First-principles data

crystal  space group  case  functional  computed band gap [eV]  experiment
monoclinic silver(I) telluride  -  -  HSE06+D3(BJ)  0.00  band gap 0.06 eV (bulk)
MoNbTe4  -  sheet, on the lattice of MoReTe4  GGA-PBEsol  0.00  -
ordered Sn0.5Ge0.5F4  -  two-dimensional structure, at the lattice parameters of TiSnF8  HSEsol  6.14  -
cristobalite-type boron phosphate  I-4, no. 82  -  revTPSS  7.83  -
PdPtGeSi  Pm  -4.5% biaxial strain in the (100) plane  GGA-PBE  0.00  -
cubic Ca3Pb  Pm-3m, no. 221  (110)-plane biaxial strain: +1%  MS2  0.00  -
orthorhombic TaSi3C2Ge2  Cmm2, no. 35  under 5 GPa pressure  DFT-LDA  0.00  -
tetragonal ZrWTe8  P422, no. 89  at the lattice parameters of TiWTe8  HSE  0.00  -
tetragonal ordered InAs0.5P0.5  P-4m2, no. 115  -  PBE0  1.28  -
orthorhombic Zr5TiN6  Pmmm, no. 47  (001)-plane biaxial strain: -2%  rSCAN  0.00  -
orthorhombic ordered PbZr0.5Ti0.5O3  Pmm2, no. 25  -  HSE  3.69  -
zincblende gallium(III) nitride  -  -  r²SCAN  2.13  band gap 3.28 eV (zinc blende, direct)
Pb2SnI6  P3m1  +1.5% biaxial strain in the (0001) plane  DFT-LDA  1.82  -
orthorhombic Pb2BiNbO6  Pmm2, no. 25  -  GGA-PBEsol  1.38  -
tetragonal ordered Sn0.5Si0.5O2  I4_1/a, no. 88  -  GW (G₀W₀@PBE)  3.75  -
Ba2LaNbO6  P4/mmm  -  GGA-PBEsol  0.00  -
tetragonal TaO2Br (tantalum dioxybromide)  P4/mmm, no. 123  -  GW (G₀W₀@PBE)  2.20  -
monoclinic ordered Hf0.5Zr0.5O2  P2_1, no. 4  (001)-plane biaxial strain: -1.2%  GGA-PBE  4.11  -
Ta3NbC4  Pmm2  -  DFT-LDA  0.00  -
TaMoRu3Co3  Pm  -  r²SCAN  0.00  -
orthorhombic ordered W0.5Mo0.5Te2  Pmma, no. 51  under uniaxial strain of -0.5% in the [001] direction  PBE0@PBE  1.82  -
SI  Aea2  on the lattice of SBr  HSE06@PBE  1.50  -
rhombohedral LaGaO3  R-3c  -  GGA-PBEsol  3.69  LaGaO3 (orthorhombic perovskite, Pnma): band gap 4.4 eV
rhombohedral CrNi3  R-3m, no. 166  -  vdW-DF  0.00  -
orthorhombic NbWO4  Cmmm, no. 65  -  LAK  0.00  -
cubic BiScO3 (bismuth scandate)  Pm-3m, no. 221  -  GW (G₀W₀@PBE)  1.01  -
WSeTe  P63mc  -  DFT-LDA  0.67  -
monoclinic In3Cu5O4  Cm, no. 8  under 1.5 GPa pressure  GGA-PBE  0.00  -
Mo2S2SeTe  P3m1  -2% uniaxial strain along [0001]  PBE0@PBE  1.38  -
orthorhombic Pt3ZnO6  Cmmm, no. 65  under uniaxial strain of +0.5% in the [100] direction  HSE06@PBE  1.28  -
orthorhombic IrNi2GeSi2  Pmm2, no. 25  under 4 GPa pressure  GGA-PBE  0.00  -
BaSrW2O8  I-4  +2.25% biaxial strain in the (001) plane  HSE  5.91  -